⅔ I + ⅓ H on Si(111) at −1% strain by LDA (remark: counted from the hydrogen-terminated face) => surface stress change -0.454 N/m